First-principles data

| formula | system | functional | remark | desorption energy of the etching product [eV] |
|---|---|---|---|---|
| amorphous HfO₂ film surface carrying 6.7 fluorine atoms per nm² | reaction HfI2* + 2 F* → Hf vacancy + HfF2I2(g) at a top Hf atom (originally bonded to 5 F and 1 O), periodic surface cell, 1.19 nm² in area | RPBE//r2SCAN+rVV10 | not checked against measurements; a state may be metastable; one patch of a glass that a learned potential made; the surface is metastable, as it has a lower form | 1.20 |
| (11-20) surface of α-AlF₃ | reaction AlH2* + F* → Al vacancy + AlH2F(g) at a top Al atom (originally bonded to 5 F), periodic surface cell, 1.39 nm² in area | r2SCAN+rVV10 | not checked against measurements | 3.59 |
| ZnO(10-10) (wurtzite, P6_3mc, bare surface) | reaction ZnCl2(THF)* + 2 H* (on O) → Zn vacancy holding 2 H + ZnCl2(THF)(g) at a top Zn atom (originally bonded to 3 O), periodic surface cell, 1.34 nm² in area | ωB97M-V//r2SCAN+rVV10 | not checked against measurements; a state may be metastable | 3.27 |
| fluorinated α-Al₂O₃(0001), θ(F) = 15.3 nm⁻² | reaction Al(OCH3)2* + F* → Al vacancy + AlF(OCH3)2(g) at a top Al atom (originally bonded to 3 O and 3 F), periodic surface cell, 1.37 nm² in area | RPBE//r2SCAN+rVV10 | not checked against measurements; a state may be metastable | 2.31 |